First-principles data

Calculations on InGa2P3 [I-4m2] ((001) biaxial strain, ε = -1.2%) with GFN1-xTB (tight binding) yield an energy relative to the unstrained cell of 2.156 meV/atom and a mean in-plane stress, positive in tension of -1.246 GPa.

With SevenNet-l3i5 (machine-learned potential), we obtain for Co2NiGe2 [R3m] (uniaxial strain ε = +0.8% along [11-20]) an energy relative to the unstrained cell of 0.157 meV/atom and a uniaxial stress, positive in tension of 0.514 GPa.

Calculations on Ba4N2HBr [R-3m] ((0001) in-plane biaxial strain of +1.5%, no out-of-plane cell relaxation) with PET-OMat-S (machine-learned potential) yield an energy relative to the unstrained cell of 3.121 meV/atom and a mean in-plane stress, positive in tension of 1.194 GPa.

With mBEEF, we obtain for Sc3AlN4 [I4/mmm] ((001) in-plane biaxial strain of +1%, no out-of-plane cell relaxation) an energy relative to the unstrained cell of 3.336 meV/atom and a mean in-plane stress, positive in tension of 4.569 GPa.